K₂Li₂SeTe (P4mm, tetragonal); DD-r²SCANH; calculated minimum direct band gap 4.267 eV
RbCdBiF₆ (P312, trigonal); r²SCAN+D3(BJ); calculated minimum direct band gap 5.194 eV